Q: What does transition-state theory on CCSD(T)//PBE0-D3(BJ) give for the gas-phase reaction Hf(MeCp)2Me(OMe) + H2O → Hf(MeCp)2Me(OH) + MeOH (remark: not checked against measurements; the barrier from the reactants' complex may be much higher)?
A: The log10 of the rate per molecule in s⁻¹ at a co-reactant partial pressure of 100 Pa and 200 °C is -1.6, the log10 of the rate per molecule in s⁻¹ at a co-reactant partial pressure of 100 Pa and 300 °C is -1.1 and the log10 of the rate per molecule in s⁻¹ at a co-reactant partial pressure of 100 Pa and 400 °C is -0.7.

Task: estimate the r2SCAN+rVV10 result for an M-phase (P21/c) Hf0.5Zr0.5O2 (111) film with 4 layers of metal ions and vacuum on both sides (Hf planes alternating with Zr planes, no capping or adsorbates) (remark: this method missed its lab check).
Answer: cation layer 1–2 spacing change vs. bulk (layer 1 at surface, avg. of both sides) -0.1 % and cation layer 2–3 spacing change vs. bulk (layer 1 at surface, avg. of both sides) 0.4 %

Q: What does PBE0-D3(BJ) give for gaseous SiI3OH?
A: The bond length d(O–H) is 0.96 angstrom, the bond length d(Si–O) is 1.63 angstrom, the shortest Si-I bond length is 2.420 angstrom and the longest Si-I bond length is 2.44 angstrom.

Q: What does r2SCAN+rVV10 give for a substrate-free film of 10 cation layers cut parallel to (0001) from a wurtzite-type AlN crystal (P63mc) (2×2 cell, with 1 × (N³⁻ added on the positive face and N³⁻ taken off on the negative face) per 33 Å² cell) (remark: not checked against measurements)?
A: The average nearest-neighbour bond length in cation plane 7 starting from the polarisation's positive face is 1.887 angstrom, the average nearest-neighbour bond length in cation plane 8 starting from the polarisation's positive face is 1.887 angstrom, the average nearest-neighbour bond length in cation plane 9 starting from the polarisation's positive face is 1.882 angstrom and the average nearest-neighbour bond length in cation plane 10 starting from the polarisation's positive face is 1.817 angstrom.

Task: estimate the rev-vdW-DF2 result for the hydrogen-transfer step HCOOH* + Me-amd* → HCOO* + HMe-amd* over Rh(111) (HMe-amd: N,N'-dimethylacetamidine, Me-amd: N,N'-dimethylacetamidinate).
Answer: oxygen-hydrogen distance in the activated complex (bond being broken) 1.17 angstrom, length of the forming N-H bond in the transition state 1.37 angstrom, imaginary frequency of the transition state (magnitude, rigid slab) 750 cm⁻¹, total net Bader charge of the adsorbed species in the TS geometry -0.38 e and zero-point energy correction to the forward activation energy -0.07 eV

Q: What does ωB97M-V//PBE0-D3(BJ) give for the gas-phase reaction HfEt4 → HfEt3 + Et (remark: not checked against measurements)?
A: The bond dissociation energy at 298 K (as an enthalpy) is 320.5 kJ mol⁻¹, the Gibbs free energy change of the reaction at 298 K and 1 bar is 267 kJ mol⁻¹, the Gibbs free energy change of the reaction at 500 K and 1 bar is 229 kJ mol⁻¹ and the Gibbs free energy change of the reaction at 700 K and 1 bar is 192 kJ mol⁻¹.

Task: estimate the r²SCAN result for an In atom (bonded to 5 O; to 4 O without the defect; 2.61 Å from the defect) at interstitial H (charge -1; as a hydroxyl; nearest metals Zn at 2.3 Å, Zn at 2.3 Å, Zn at 2.5 Å, In at 2.6 Å and Ga at 2.7 Å) in non-crystalline In–Ga–Zn oxide with [In]:[Ga]:[Zn] = 5:1:6 (remark: such values missed their lab check, which had only other elements; a learned potential made the glass; it may ionize in a larger cell; metals trap two of the electrons, and in HSE06 such forms are almost never as stable as charge +1; includes a lasting rearrangement of the glass; the sign means little, as η is near 1).
Answer: C_Q(¹¹⁵In) 166 MHz and electric-field-gradient (EFG) asymmetry η 0.94

Q: What does r2SCAN ΔSCF on r2SCAN+rVV10 geometries give for a Cl atom (bonded to Si of the surface; one of 2 alike) of reacted ZrCl4 (split into Cl2Zr (on Si) and 2 × Cl (on Si)) on p(2×2) asymmetric-dimer reconstruction of clean Si(100) (adsorption density 0.85 nm⁻²) (remark: not checked against measurements; other products may be lower)?
A: The chemical shift ΔEb of the chlorine 2p3/2 binding energy relative to chlorine bonded to zirconium in ZrCl4 vapour is -2.09 eV, the initial-state part of BE(Cl 2p3/2) − BE(2p3/2 of Zr-bonded Cl in ZrCl4 gas) is -0.36 eV and the core-hole screening part of the Cl 2p3/2 CLS relative to Cl bonded to Zr in an isolated ZrCl4 molecule is -1.73 eV.

Task: estimate the HISS result for an O vacancy with added 2 F near the interface of amorphous HfO2 on monolayer WSe2 (2.0 Å into the amorphous HfO2 from interface 1) (remark: one site in one model; the defect moves or rebonds away from this site; includes a wider rearrangement of the stack; a lower structure may be missing; not checked against measurements).
Answer: passivation reaction energy (negative if exothermic) exchanging atoms with F2 molecules (Fermi level at mid-gap of monolayer WSe2) -9.68 eV and passivation reaction energy (negative if exothermic) from 2 HF, releasing H2 (Fermi level at mid-gap of monolayer WSe2) -3.60 eV

Q: What does PBE0-D3(BJ)//ωB97X-D3(BJ) give for gaseous IrFCl2⁺ (doublet, cation of: dichlorofluoroiridium) (remark: a ground state's spin is unsure)?
A: The electronic energy difference E(quartet) − E(doublet) is -0.01 eV.

Task: estimate the r2SCAN+rVV10 result for RuCp2 adsorbed on TiN(111), with a full layer of O in the places of the next N (1.08 intact molecules per nm²) (remark: an idealized termination; a bond of the surface opens).
Answer: surface distortion energy 1.63 eV, E(adsorbate in adsorbed geometry) − E(relaxed free adsorbate) 0.29 eV, adsorbate-surface interaction energy relative to the deformed fragments -2.63 eV and ΔEc,nl on adsorption (nonlocal dispersion term) -0.49 eV

Q: What does CCSD(T)//ωB97X-D3(BJ) give for the dissociation of an isolated SiH3(NC4H8) molecule into SiH2(NC4H8) and H⁻ upon capture of a free electron (ligand: pyrrolidino) (remark: not checked against measurements)?
A: The thermochemical threshold Eth(0 K) is 3.07 eV.

Task: estimate the HSE06 (relaxed in HSE06) result for V_O in a-Ga-Zn-O (Ga:Zn = 1:1) (EF − E_CBM = 0, Δμ = 0 with respect to ½O2) (remark: a learned potential made the glass; not checked against measurements).
Answer: standard deviation among samples of the sum E_f(most stable site) + long-range Em, charge +2 0.20 eV

Q: What does r2SCAN+rVV10 give for Ta(NtBu)(NEt2)3 adsorbed on Ge(100)-(2×1), with one Cl on each dimer atom (0.39 intact molecules per nm²) (remark: the gap nearly closes, so it's sensitive to the cell and method)?
A: The q_ads (Bader, net) is 0.14 e and the vacuum level shift upon adsorption is -0.12 eV.

Q: What does r²SCAN give for O on N's site in a stack of amorphous Ta2O5 between TiN(001) electrodes (in the electrode's outer plane at interface 1, at a site bonded to 1 Ta + 5 Ti, 8.6×10¹³ per cm²) (remark: one site in one model; not checked against measurements)?
A: The E_f(EF,electrode) relative to molecular O2 and molecular N2 is -1.73 eV.

Task: estimate the rev-vdW-DF2 result for the reaction step from RuCl4* and AlH3* to AlH3Cl* and RuCl3* on the Ru(0001) facet (remark: this method puts whole depositions too far uphill).
Answer: reaction energy E_rxn, non-interacting separate adsorbates -0.38 eV

Q: What does ωB97X-D3(BJ) give for gaseous BMe(NMe2)2⁺ (doublet, cation of: bis(dimethylamino)(methyl)borane)?
A: The B partial atomic charge (Hirshfeld) is 0.21 e, the q_Hirshfeld(CH₃) is 0.02 e, the minimum q_Hirshfeld among the NMe₂ ligands is 0.18 e, the highest Hirshfeld charge on an NMe2 ligand is 0.59 e, the Hirshfeld spin population ρ_spin(B) is 0.02 and the methyl Hirshfeld spin population is 0.04.

Task: estimate the LDA result for ZB Ga0.75Sc0.25N containing 8.33% aluminum (cation basis) (fully relaxed, single Ga32Sc12Al4N48 SQS).
Answer: lattice parameter a 4.534 angstrom

Q: What does rev-vdW-DF2 give for Al_Cu in the outermost atomic layer of Cu(111) (remark: this method missed its lab check on pure metals)?
A: The substitutional formation energy E_form (Al supplied by solid aluminum, Cu removed to solid copper) is -0.81 eV and the segregation energy E_seg with respect to the same type of site at a depth of 4.1 Å (negative if this site is favoured) is -0.11 eV.

Task: estimate the HSE result for a Li-on-Hf substitution (Li_Hf) in monoclinic HfO2 in P21/c, #14 (total spin moment of 0 μB in the -1 charge state and 1 μB in the -2 charge state, with a metastable structure in the -2 charge state) (remark: one charge is never the lowest (negative U); one vibration describes it poorly; from an extrapolated curve; such values missed their lab check).
Answer: Huang–Rhys factor in charge state -1, starting from the geometry of charge state -2 31

Task: estimate the harmonic transition-state theory on optB88-vdW//rev-vdW-DF2 result for surface decomposition of SiBr3I* to SiBr2I* + Br* on the Si termination of TiSi2(111) in the C54 phase (remark: the same calculation in rev-vdW-DF2 missed its lab check on barriers).
Answer: lg(k_fwd/s⁻¹) at 200 °C 9.1, lg(k_fwd/s⁻¹) at 300 °C 9.7, lg(k_fwd/s⁻¹) at 400 °C 10.1, lg(k_rev/s⁻¹) at 300 °C, site-normalised, unit coverages -0.1 and log10 of the reactive sticking coefficient at 300 °C -2.3

Task: estimate the transition-state theory on r2SCAN+rVV10 result for the reaction [C6H6N]* + WF6 → F* + [C6H6N]WF5 at a full inhibitor layer of aniline (bound by aniline + OH* → C6H6N* + H2O; 4.5 per nm²), less one molecule per cell, on a-Al2O3 with an OH site density of 7.2 sites/nm² (lateral cell area 1.11 nm², under 10 Pa of gas) (remark: not checked against measurements; from a constrained structure, not a true saddle; one patch of a glass that a learned potential made; the slab has a lower form; with estimated vibrations).
Answer: Arrhenius activation energy of the reaction from the adsorbed state at 400 °C 1.54 eV, log10 of the pre-exponential factor for the reaction from the adsorbed state in s⁻¹ at 400 °C 13.3, log10 of the first-order rate constant for reaction of the adsorbed species, in s⁻¹, at 400 °C 1.7 and log10 of the reactive sticking probability at 400 °C -10.0

Q: What does PBEsol on r2SCAN geometries give for one excess Cu atom in methyl-terminated silicate glass (SiCOH) having 2 methyl groups per 3 Si atoms (total charge +2, EF halfway between the band edges, sample mean over cells with the metal at each cell's lowest-energy site) (remark: not checked against measurements; the glass is a bond-switching model)?
A: The solution energy referenced to bulk Cu is 5.58 eV and the insertion energy relative to an isolated Cu atom is 1.50 eV.

Q: What does r²SCAN give for an O atom (bonded to 2 Ga and 1 Zn; 2.87 Å from the defect) at an O vacancy holding two H (charge +2; as one H on metal and a hydroxyl; the missing O was bonded to 1 In, 1 Ga and 2 Zn; nearest metals Ga at 1.7 Å, Zn at 2.1 Å, Zn at 2.3 Å, In at 2.8 Å and Ga at 3.5 Å) in non-crystalline In–Ga–Zn oxide with [In]:[Ga]:[Zn] = 1:3:2 (remark: not checked against measurements; a learned potential made the glass; without the cell's charged background, about 0.2 eV higher per unit of positive charge; with the core hole its sign may differ)?
A: The initial-state contribution to the O 1s binding energy shift from the average over O atoms in the defect-free film is 0.11 eV and the defect-induced initial-state shift in the O 1s binding energy of the same atom is -0.11 eV.

Task: estimate the DD-RSH-CAM result for interstitial P in zinc-blende CdS in F-43m.
Answer: nearest-neighbour P–S distance, charge state +3 2.09 angstrom, nearest-neighbour P–S distance, charge state +2 2.05 angstrom, nearest-neighbour P–S distance, charge state +1 2.17 angstrom and nearest-neighbour P–S distance, charge state 0 2.05 angstrom

Task: estimate the r2SCAN ΔSCF result for Sb on Si's site in Si2N2O in Cmc21 (charge -1, atom: O with 1 Si at 1.63 Å and 1 Sb at 2.07 Å, 2.1 Å from the defect) (remark: such values missed their lab check).
Answer: O 1s core-level shift (CLS) referenced to the ideal bulk crystal -2.81 eV, initial-state term of ΔEB(O 1s) (defective minus perfect crystal) -1.91 eV and final-state relaxation contribution to the O 1s BE shift from the perfect-lattice value -0.90 eV

Task: estimate the r2SCAN+rVV10 result for perovskite SrTiO3 with 1 Ti replaced by Zr in a supercell of 4 formula units (fully relaxed, space group P1) (remark: not checked against measurements; its symmetry isn't settled).
Answer: effective co-ordination number of zirconium 6, max. Zr displacement from ideal site 0.03 angstrom, average Ti bond length 1.949 angstrom, shortest bond distance involving titanium 1.852 angstrom, effective co-ordination number of titanium 5.7 and max. Ti displacement from ideal site 0.13 angstrom

Task: estimate the CCSD(T)//ωB97X-D3(BJ) result for gaseous Fe(NO)2 (name: dinitrosyliron) (remark: not checked against measurements).
Answer: adiabatic ionisation potential (AIP) 7.50 eV and vertical electron affinity (VEA) 1.83 eV

Task: estimate the HSE result for LaB6 in Pm-3m (r2SCAN structure).
Answer: ⟨vF⟩ 12.6 ×10⁵ m/s

Task: estimate the HSE06 on r2SCAN geometries result for an O atom (bonded to 1 In and 2 Ga; 3.93 Å from the defect) at interstitial H (charge +1; as a hydroxyl; nearest metals Ga at 2.5 Å, Ga at 2.5 Å, Ga at 2.7 Å, Ga at 2.8 Å and Ga at 3.1 Å) in a-InGaO (In:Ga = 1:5) (remark: such values missed their lab check; a learned potential made the glass).
Answer: NQCC C_Q for ¹⁷O 5.90 MHz

Q: What does r2SCAN+rVV10 give for atomic Br adsorbed on bare Co(0001) (coverage 1.19 per nm²)?
A: The surface distortion energy is 0.08 eV, the adsorbate-surface interaction energy relative to the deformed fragments is -3.76 eV, the ΔEc,nl on adsorption (nonlocal dispersion term) is -0.22 eV, the ΔZPE of adsorption is 0.02 eV and the highest-frequency harmonic mode of the adsorbate is 269 cm⁻¹.

Q: What does PBE0-D3(BJ)//ωB97X-D3(BJ) give for the formation of the In(NH3)⁺/Cl⁻ ion pair in electron collisions with free InCl(NH3) molecules (remark: not checked against measurements)?
A: The thermochemical threshold Eth(0 K) is 5.95 eV.